Simulation summary

According to r²SCAN, Y11Rh4In9 (space group Cmmm, #65) has a number of 4d electrons per yttrium atom in filled states of 2.0, an occupied Y 4d band centre relative to E_F of -2.04 eV, a number of 4d electrons per rhodium atom in filled states of 8.4, an occupied Rh 4d band centre relative to E_F of -2.35 eV, a number of 5s electrons per indium atom in filled states of 1.1 and an occupied In 5s band centre relative to E_F of -5.81 eV. According to r²SCAN, Ir2TiGe (space group I4/mmm, #139) has a number of 4p electrons per germanium atom in filled states of 3.0 and an occupied Ge 4p band centre relative to E_F of -5.34 eV. According to r²SCAN, Cs2In4O7 (space group P-31m, #162) has a number of 2p electrons per oxygen atom in filled states of 5.0 and an occupied O 2p band center relative to the valence band maximum of -1.36 eV. At the r²SCAN+rVV10 level, Rb2Cd2Te2S (space group C2/m, #12) shows a number of 4p electrons per rubidium atom in filled states of 6.0, an occupied Rb 4p band center relative to the valence band maximum of -10.58 eV, a number of 4d electrons per cadmium atom in filled states of 10, an occupied Cd 4d band center relative to the valence band maximum of -8.07 eV, a number of 5s electrons per tellurium atom in filled states of 1.9 and an occupied Te 5s band center relative to the valence band maximum of -10.23 eV. According to r²SCAN+U, SrMnNpO5 (space group P-1, #2) has a number of 2p electrons per oxygen atom in filled states of 4.8 and an occupied O 2p band center relative to the valence band maximum of -3.27 eV. At the r²SCAN+rVV10 level, RbK2GeSe3 (space group C2/m, #12) shows a number of 4p electrons per rubidium atom in filled states of 6.0, an occupied Rb 4p band center relative to the valence band maximum of -10.57 eV, a number of 3p electrons per potassium atom in filled states of 6.0, an occupied K 3p band center relative to the valence band maximum of -13.49 eV, a number of 4s electrons per germanium atom in filled states of 1.3 and an occupied Ge 4s band center relative to the valence band maximum of -8.71 eV. According to r²SCAN, NpTiS3 (space group Pnma) has a number of 6d electrons per neptunium atom in filled states of 2.0, a number of 5f electrons per neptunium atom in filled states of 4.2, an occupied Np 5f band centre relative to E_F of -0.92 eV, a number of 3d electrons per titanium atom in filled states of 2.7, an occupied Ti 3d band centre relative to E_F of -2.97 eV and a number of 3p electrons per sulfur atom in filled states of 4.6. At the r²SCAN+rVV10 level, Ba3BiAs (space group P21/c, #14) shows a number of 5p electrons per barium atom in filled states of 6.0, an occupied Ba 5p band center relative to the valence band maximum of -13.53 eV, a number of 6s electrons per bismuth atom in filled states of 1.8, an occupied Bi 6s band center relative to the valence band maximum of -9.53 eV, a number of 6p electrons per bismuth atom in filled states of 4.9 and an occupied Bi 6p band center relative to the valence band maximum of -1.03 eV. At the r²SCAN level, Cs2AgClF8 (space group Immm, #71) shows a number of 5p electrons per cesium atom in filled states of 6.0, an occupied Cs 5p band center relative to the valence band maximum of -5.03 eV, a number of 4d electrons per silver atom in filled states of 8.9, an occupied Ag 4d band center relative to the valence band maximum of -3.42 eV, a number of 3p electrons per chlorine atom in filled states of 3.5 and an occupied Cl 3p band center relative to the valence band maximum of -4.34 eV. At the r²SCAN level, Ti5Cr7 (space group P-3m1, #164) shows a number of 3d electrons per titanium atom in filled states of 2.8, an occupied Ti 3d band centre relative to E_F of -1.20 eV, a number of 3d electrons per chromium atom in filled states of 5.2 and an occupied Cr 3d band centre relative to E_F of -1.61 eV. According to r²SCAN, Mg3Zr2Pt2 (space group R-3m) has a number of 4d electrons per zirconium atom in filled states of 3.4, an occupied Zr 4d band centre relative to E_F of -2.34 eV, a number of 5d electrons per platinum atom in filled states of 9.0 and an occupied Pt 5d band centre relative to E_F of -4.00 eV. At the r²SCAN level, Ru2SnP (space group Pmmn) shows a number of 4d electrons per ruthenium atom in filled states of 7.4, an occupied Ru 4d band centre relative to E_F of -2.69 eV, a number of 5s electrons per tin atom in filled states of 1.4, an occupied Sn 5s band centre relative to E_F of -7.76 eV, a number of 5p electrons per tin atom in filled states of 2.5 and an occupied Sn 5p band centre relative to E_F of -3.38 eV. According to r²SCAN, Ti2VPt (space group Ama2, #40) has a number of 3d electrons per titanium atom in filled states of 3.0, an occupied Ti 3d band centre relative to E_F of -1.55 eV, a number of 3d electrons per vanadium atom in filled states of 3.9, an occupied V 3d band centre relative to E_F of -1.44 eV, a number of 5d electrons per platinum atom in filled states of 8.8 and an occupied Pt 5d band centre relative to E_F of -4.31 eV. At the r²SCAN level, RbAu2Tl2 (space group C2/m, #12) shows a number of 6p electrons per thallium atom in filled states of 1.8 and an occupied Tl 6p band centre relative to E_F of -2.70 eV. According to r²SCAN+U, Fe2P2O7 (space group P-1, #2) has a number of 3d electrons per iron atom in filled states of 6.2, an occupied Fe 3d band center relative to the valence band maximum of -3.23 eV, a number of 3p electrons per phosphorus atom in filled states of 0.9, an occupied P 3p band center relative to the valence band maximum of -6.87 eV, a number of 2p electrons per oxygen atom in filled states of 4.9 and an occupied O 2p band center relative to the valence band maximum of -4.70 eV. According to r²SCAN, La12Fe6Ge (space group Im-3, #204) has a number of 4s electrons per germanium atom in filled states of 1.5, an occupied Ge 4s band centre relative to E_F of -7.94 eV, a number of 4p electrons per germanium atom in filled states of 3.0 and an occupied Ge 4p band centre relative to E_F of -1.77 eV. At the r²SCAN level, Eu3Ag2 (space group P4/mbm, #127) shows a number of 5d electrons per europium atom in filled states of 1.5, an occupied Eu 5d band centre relative to E_F of -1.71 eV, a number of 4f electrons per europium atom in filled states of 6.9, an occupied Eu 4f band centre relative to E_F of -0.60 eV, a number of 4d electrons per silver atom in filled states of 9.8 and an occupied Ag 4d band centre relative to E_F of -5.17 eV. At the r²SCAN+rVV10 level, CsNa2Cl3 (space group Immm, #71) shows a number of 5p electrons per cesium atom in filled states of 6.0, an occupied Cs 5p band center relative to the valence band maximum of -5.89 eV, a number of 3p electrons per chlorine atom in filled states of 5.8 and an occupied Cl 3p band center relative to the valence band maximum of -0.77 eV. At the r²SCAN level, La2Pt4AgZn3 (space group P-4m2, #115) shows a number of 5d electrons per lanthanum atom in filled states of 2.2, an occupied La 5d band centre relative to E_F of -2.97 eV, a number of 4f electrons per lanthanum atom in filled states of 0.2, an occupied La 4f band centre relative to E_F of -2.35 eV, a number of 5d electrons per platinum atom in filled states of 9.2 and an occupied Pt 5d band centre relative to E_F of -3.24 eV. According to r²SCAN, AcZr2F11 (space group Ibam, #72) has a number of 6d electrons per actinium atom in filled states of 0.8, an occupied Ac 6d band center relative to the valence band maximum of -2.09 eV, a number of 5f electrons per actinium atom in filled states of 0.4, an occupied Ac 5f band center relative to the valence band maximum of -1.46 eV, a number of 4d electrons per zirconium atom in filled states of 1.4 and an occupied Zr 4d band center relative to the valence band maximum of -2.75 eV. According to r²SCAN+rVV10, C6H4CdNO5P (space group P21/c, #14) has a number of 2p electrons per nitrogen atom in filled states of 3.6, an occupied N 2p band center relative to the valence band maximum of -4.33 eV, a number of 1s electrons per hydrogen atom in filled states of 0.6, an occupied H 1s band center relative to the valence band maximum of -6.32 eV, a number of 4d electrons per cadmium atom in filled states of 10 and an occupied Cd 4d band center relative to the valence band maximum of -5.94 eV. At the r²SCAN level, Cs2Rb2PtO4 (space group C2/m) shows a number of 5p electrons per cesium atom in filled states of 5.9, an occupied Cs 5p band center relative to the valence band maximum of -8.75 eV, a number of 4p electrons per rubidium atom in filled states of 5.9, an occupied Rb 4p band center relative to the valence band maximum of -11.51 eV, a number of 5d electrons per platinum atom in filled states of 7.7 and an occupied Pt 5d band center relative to the valence band maximum of -4.19 eV. At the r²SCAN level, LiY2TaO6 (space group R3, #146) shows a number of 4d electrons per yttrium atom in filled states of 1.2, an occupied Y 4d band center relative to the valence band maximum of -2.29 eV, a number of 5d electrons per tantalum atom in filled states of 2.3, an occupied Ta 5d band center relative to the valence band maximum of -3.19 eV, a number of 2p electrons per oxygen atom in filled states of 5.0 and an occupied O 2p band center relative to the valence band maximum of -1.63 eV. At the r²SCAN level, LaZnIn2 (space group Cmcm, #63) shows a number of 5d electrons per lanthanum atom in filled states of 2.3, an occupied La 5d band centre relative to E_F of -2.20 eV, a number of 4f electrons per lanthanum atom in filled states of 0.1, an occupied La 4f band centre relative to E_F of -1.50 eV, a number of 3d electrons per zinc atom in filled states of 9.9 and an occupied Zn 3d band centre relative to E_F of -7.80 eV. According to r²SCAN+rVV10, KCeTe4 (space group P4/nbm, #125) has a number of 3p electrons per potassium atom in filled states of 6.0, an occupied K 3p band center relative to the valence band maximum of -14.32 eV, a number of 5d electrons per cerium atom in filled states of 2.0, a number of 4f electrons per cerium atom in filled states of 1.2, an occupied Ce 4f band center relative to the valence band maximum of -0.34 eV and a number of 5s electrons per tellurium atom in filled states of 1.8. At the r²SCAN level, Mg8ZnGa2 (space group C2/m) shows a number of 3d electrons per zinc atom in filled states of 10, an occupied Zn 3d band centre relative to E_F of -7.56 eV, a number of 4s electrons per gallium atom in filled states of 1.7, an occupied Ga 4s band centre relative to E_F of -6.49 eV, a number of 4p electrons per gallium atom in filled states of 3.9 and an occupied Ga 4p band centre relative to E_F of -2.52 eV. At the r²SCAN level, CaCo4As2 (space group P42/mnm, #136) shows a number of 3d electrons per cobalt atom in filled states of 7.8, an occupied Co 3d band centre relative to E_F of -2.34 eV, a number of 4s electrons per arsenic atom in filled states of 1.7, an occupied As 4s band centre relative to E_F of -12.00 eV, a number of 4p electrons per arsenic atom in filled states of 4.2 and an occupied As 4p band centre relative to E_F of -4.12 eV. At the r²SCAN+rVV10 level, C17H10N4O5 (space group C2/c, #15) shows a number of 2p electrons per carbon atom in filled states of 2.5, an occupied C 2p band center relative to the valence band maximum of -5.25 eV, a number of 1s electrons per hydrogen atom in filled states of 0.6, an occupied H 1s band center relative to the valence band maximum of -6.55 eV, a number of 2p electrons per oxygen atom in filled states of 4.6 and an occupied O 2p band center relative to the valence band maximum of -3.95 eV. According to r²SCAN, Rh2ZnSi (space group P4/mmm, #123) has a number of 4d electrons per rhodium atom in filled states of 8.6, an occupied Rh 4d band centre relative to E_F of -3.33 eV, a number of 3d electrons per zinc atom in filled states of 10, an occupied Zn 3d band centre relative to E_F of -7.54 eV, a number of 3p electrons per silicon atom in filled states of 2.7 and an occupied Si 3p band centre relative to E_F of -5.50 eV. According to r²SCAN, Ti3Ta2Mo (space group P-1, #2) has a number of 3d electrons per titanium atom in filled states of 2.9, an occupied Ti 3d band centre relative to E_F of -1.31 eV, a number of 5d electrons per tantalum atom in filled states of 4.1, an occupied Ta 5d band centre relative to E_F of -1.71 eV, a number of 4d electrons per molybdenum atom in filled states of 5.5 and an occupied Mo 4d band centre relative to E_F of -1.88 eV. According to r²SCAN+rVV10, RaPb2Br6 (space group P-31m, #162) has a number of 6s electrons per lead atom in filled states of 2.0, an occupied Pb 6s band center relative to the valence band maximum of -6.18 eV, a number of 6p electrons per lead atom in filled states of 1.3, a number of 4p electrons per bromine atom in filled states of 5.5 and an occupied Br 4p band center relative to the valence band maximum of -1.47 eV. At the r²SCAN level, ordered SrAg2Sn0.5Ge1.5 (space group P-4m2, #115) shows a number of 4d electrons per silver atom in filled states of 9.8, an occupied Ag 4d band centre relative to E_F of -5.14 eV, a number of 5s electrons per tin atom in filled states of 1.6, an occupied Sn 5s band centre relative to E_F of -7.20 eV, a number of 5p electrons per tin atom in filled states of 3.0 and an occupied Sn 5p band centre relative to E_F of -2.85 eV.